Simulation summary

We ran r2SCAN on a neutral S vacancy (next to 2 Bi and 1 Sb) in a sheet of BiSb3S3Te3 (supercell size: 20 atoms) (remark: doubtful) and found that its conduction band minimum below the vacuum level is 4.3 eV.